Zr3Cu4Si2 [P-62m, No. 189] was studied in r2SCAN, where its DOS within ~0.4 eV of EF equals 0.356 states/eV per atom.
tetragonal perovskite SrHfO3 was studied in PBE, where its formation energy from the elements equals -3.33 eV atom⁻¹. When SrHfO3 (monoclinic) is measured, the formation enthalpy is -1783.6 kJ/mol (298 K).
Al3As2Bi [I-4m2] was studied in PET-OMAD-S (machine-learned potential), where its average volume per atom equals 25.6 Å³ per atom.
The (100) surface of Al2PAs [P-4m2, No. 115] (17.9 Å film) was studied in HSE06, where its electron affinity (EA) equals 4.21 eV.
Sr4Al6O13 [I-43m] was studied in SevenNet-l3i5 (machine-learned potential), where its isotropic shear modulus μ (Hill approximation) equals 30.22 GPa, its Young's modulus (Voigt–Reuss–Hill average) equals 81.02 GPa, its C11 equals 123.0 GPa, its C12 equals 65.47 GPa, its C44 equals 31.22 GPa and its maximum zone-centre vibrational frequency of the computational cell equals 859.1 cm⁻¹.
Within PBEsol, LaSi2NbO8 [I-4m2] is found to have an isotropic shear modulus μ (Hill approximation) of 67.76 GPa, a Young's modulus (Voigt–Reuss–Hill average) of 181.2 GPa, a C11 of 337.2 GPa, a C12 of 52.31 GPa and a C13 of 123.7 GPa.
The (110) surface of Ti2AgCu [P4mm, No. 99] (8.9 Å film) was studied in LDA (remark: doubtful: it includes the strain energy of another functional's geometry), where its specific surface energy equals 2.03 J/m2.
HfSnGe2O8 [I-4, No. 82] was studied in PBEsol, where its average volume per atom equals 10.4 Å³ per atom.
The (11-20) surface of 2H-GaP (5.7 Å film) was studied in PBE+D3(BJ), where its electron affinity (EA) equals 4.56 eV. Measurements on GaP (F-43m) find an electron affinity of 3.75 eV.
Zn2SSe [R3m, No. 160] was studied in LDA, where its formation energy from the elements equals -0.71 eV atom⁻¹.
Within PBEsol, a neutral O vacancy (site 5 of 6) in MgZnO2 [Cm] (24-atom cell) is found to have a mean outward displacement of first-shell atoms from the defect site of -0.135 angstrom and a largest displacement of a host atom of 0.224 angstrom.
Within RPBE, the (11-20) surface of PdPtSbSn [P3m1, No. 156] (8.2 Å film) (remark: doubtful: it includes the strain energy of another functional's geometry) is found to have a specific surface energy of 0.70 J/m2.
MoWS6 [P4cc] was studied in r2SCAN+D3(BJ), where its formation energy from the elements equals -0.49 eV atom⁻¹.
SrCaPb2Ti4O12 [I4/mmm, No. 139] was studied in r2SCAN (remark: doubtful: the cell and its end members may not have kept one structure), where its E_mix (ref. SrPbTi2O6 and CaPbTi2O6, both P4/mmm) equals 0.772 meV/atom.
Within LDA, the (10-10) surface of Zr2TiN3 [P-3m1, No. 164] (10.9 Å film) (remark: doubtful: it includes the strain energy of another functional's geometry) is found to have a specific surface energy of 3.09 J/m2.
Within r2SCAN+rVV10, a nanosheet of CrTaTe4 [Pmn21, No. 31] (2 layers) is found to have a calculated band gap of 0.00 eV.